DFT results

Within MACE-MPA-0 (machine-learned potential), YRu3AlSi (space group P63/mmc) is found to have a min. optical phonon freq. at Γ (imag. as negative) of -60.15 cm-1. Within DFT (PBEsol), NbAs2 (space group C2/m) (+1% uniaxial strain along [100]) is found to have an E_strained − E_unstrained of 1.617 meV per atom and a σ_uniaxial (tensile > 0) of 3.035 GPa. GaAl2B2N5 (space group R3m) was studied in DFT (PBE), where its mean atomic volume equals 9.0 Å^3/atom. monoclinic K3TaNb2O9 (space group Cm, #8) was studied in SevenNet-0 (machine-learned potential) (remark: without LO-TO splitting), where its highest optical phonon frequency at Γ equals 841 cm-1. hexagonal NaFeN (space group P6_3mc, #186) (+1% biaxial strain in the (10-10) plane) was studied in HSE06 hybrid DFT, where its calculated band-gap energy equals 1.02 eV. Within PBE+U, monoclinic Bi2FeAlO6 (space group C2/m, #12) (remark: doubtful: the result may owe much to the strain of another method's geometry) is found to have a D(E) averaged from about 0.2 eV below to about 0.2 eV above E_F of 0.027 states/eV per atom, an electron spin polarization in an energy window around E_F of 37.67 % and a largest local magnetic moment (spin contribution) of 4.222 Bohr magnetons. trigonal zinc silicon nitride (ZnSiN2) (space group P3m1, #156) (+1.6% uniaxial strain along [1-100]) was studied in DFT (PBEsol), where its mean atomic volume equals 10.5 Å^3/atom. trigonal Cd2SeTe (space group P3m1, #156) (+3% biaxial strain in the (0001) plane) was studied in DFT (PBE), where its E_strained − E_unstrained equals 12.53 meV per atom and its average of the two in-plane principal stresses (tension taken as positive) equals 1.948 GPa. Within PET-MAD-S 1.6 (machine-learned potential), rhombohedral B2CS (space group R3m, #160) is found to have an elastic tensor component C44 of 145.1 GPa. Within DFT-LDA, Sr2CoWS6 (space group Fm-3m) (at 8 GPa) is found to have a net magnetization of 0.06 Bohr magnetons per atom. Within r²SCAN+D3(BJ), Sb2Te3 (space group R-3m) is found to have a calculated band-gap energy of 0.31 eV. When it is measured, the band gap is 0.3 eV (rhombohedral). Within DFT (PBEsol), orthorhombic TaNb2CN2 (space group Immm, #71) (+1.5% uniaxial strain along [010], other dimensions held) is found to have a mean distance to the closest neighbouring atom of 2.179 Å, a minimum first-shell distance around C of 2.167 Å and a longest C bond length in the first coordination shell of 2.232 Å. LiLaVO4 (space group P4/nmm) (spins ferromagnetic) was studied in r²SCAN+rVV10 (remark: doubtful: it relaxed to a cell whose proportions differ from the given one's by over 8%), where its formation energy per atom equals -3.03 eV per atom. cubic calcium thioaluminate (CaAl2S4) (space group Fd-3m, #227) was studied in WC, where its harmonic average of the effective mass of holes over crystal directions equals 1.777 m_0. Within DFT (PBEsol), tetragonal KNa3In2Al2 (space group P-4m2, #115) (+0.5% uniaxial strain along [110]) is found to have a mean atomic volume of 24.1 Å^3/atom. cubic spinel germanium(IV) nitride was studied in WC (remark: doubtful: it includes the strain energy of another functional's geometry), where its energy relative to the P31c phase equals -29.20 meV per atom. rhombohedral molybdenum disulphide (+0.5% biaxial strain in the (0001) plane) was studied in GW (G0W0@PBEsol), where its calculated band-gap energy equals 1.11 eV. Within r2SCAN meta-GGA, HfTa2W2Cr (space group C2/m) is found to have a D(E) averaged from about 0.2 eV below to about 0.2 eV above E_F of 0.412 states/eV per atom. hexagonal Sr3CrN3 (space group P6_3/m, #176) (+2% uniaxial strain along [1-100]) was studied in DFT (PBE), where its average transverse strain equals -0.316 %. Within DFT (PBEsol), rhombohedral MnFeCo3Pd3 (space group R-3m, #166) is found to have a mean atomic volume of 12.6 Å^3/atom. Mo4SSe7 (space group Cm) (at 1 GPa) was studied in PBE+D3(BJ), where its mean atomic volume equals 19.1 Å^3/atom. Within CHGNet 0.3.0 (machine-learned potential), rhombohedral Co3PtPd8Ni4 (space group R3m, #160) (at 4 GPa) is found to have a mean atomic volume of 13.4 Å^3/atom. orthorhombic Co2NiSi6 (space group Cmcm, #63) was studied in GFN1-xTB (tight binding), where its mean atomic volume equals 14.0 Å^3/atom. Within DFT-LDA, monoclinic Fe2GaAs (space group P2_1, #4) is found to have a lattice parameter a of 4.541 Å, a cell length b of 4.540 Å, a c lattice constant of 4.587 Å, a ρ_calc of 9.008 g/cm³, a mean distance to the closest neighbouring atom of 2.306 Å and a lattice parameter β (conventional cell) of 92.23 deg.